Simulation summary

GaPd₆Mo (space group No. 123) was studied in r2SCAN meta-GGA, where its zz component of the Ga electric-field-gradient tensor in its principal axis system equals 0.30 ×10²¹ V/m², its ηQ(Ga) equals 0.00, its abs(CQ) for Ga equals 1.24 MHz and its highest-frequency Ga NQR line equals 0.618 MHz.